Calculated properties

Task: estimate the HSE06 result for Zr3NbAl2C2(11-20) surface in P3m1 (4.8 Å thick film).
Answer: computed band gap 0.00 eV

Task: estimate the HSE06 result for YIr4Ga6(001) surface in I-42m (9.2 Å thick film).
Answer: computed band gap 0.00 eV